Calculated properties

Calculations on Ta on Al's site in wurtzite AlN (P63mc) (charge +1, 1 unpaired electron, no free-carrier scattering, 1e20 defects/cm³) with HSE06 (partly with r²SCAN force constants) + T-matrix and Boltzmann transport (remark: the same calculation in r2SCAN missed its lab check on dopants that give free carriers; the defect's scattering is probably a little low; leaves out scattering by the defect's spin or reorientation; from a small supercell, whose images affect the defect strongly; the force constants are rough) yield a mean phonon scattering rate at 2 THz due solely to defect-induced IFC changes of 1.4 ns⁻¹, a mean phonon scattering rate at 3 THz due solely to defect-induced IFC changes of 10 ns⁻¹, a mean phonon scattering rate at 4 THz due solely to defect-induced IFC changes of 77 ns⁻¹, a mean phonon scattering rate at 6 THz due solely to defect-induced IFC changes of 140 ns⁻¹, a mean phonon scattering rate at 8 THz due solely to defect-induced IFC changes of 83 ns⁻¹ and a mean phonon scattering rate at 12 THz due solely to defect-induced IFC changes of 64 ns⁻¹.